formula, symmetry, method, effective mass of electrons [mₑ]
lithium lead thorium sulfide Li2PbThS4, P2/m, r²SCAN, 1.10